- Y3CaRb3Te7 [P3m1], species: Te, start: crystal: BEEF-vdW mass of tellurium liberated in step 1 relative to initial sample mass 39.4 %
- Ca4BaTe5 [I4/mmm]: r2SCAN+rVV10 mass of tellurium liberated in step 1 relative to initial sample mass 54.6 %